In5N2P3 (Cm) (-3% biaxial strain in the (11-20) plane) was studied in PBEsol, where its density of states within about 0.2 eV of the Fermi level equals 0.072 states/eV per atom, its energy relative to the unstrained cell equals 17.81 meV/atom and its mean in-plane stress, positive in tension equals -4.595 GPa.
Within r²SCAN+SOC, WC (F-43m) is found to have a density of states within about 0.2 eV of the Fermi level of 0.516 states/eV per atom and a mean Fermi velocity of 3.987 10⁵ m/s.
Ta2B (P-3m1) (on the lattice of Ta2C) was studied in PBEsol, where its density of states within about 0.2 eV of the Fermi level equals 0.629 states/eV per atom, its mean Fermi velocity equals 4.318 10⁵ m/s, its Drude plasma energy (mean over directions) equals 5.143 eV, its Drude plasma energy (in the basal plane) equals 5.558 eV, its Drude plasma energy (along c) equals 4.191 eV and its resistivity times mean free path, ρλ (mean over directions) equals 8.886 10⁻¹⁶ Ω m².
WReS2Se2 (P-6m2) was studied in rev-vdW-DF2, where its density of states within about 0.2 eV of the Fermi level equals 0.365 states/eV per atom.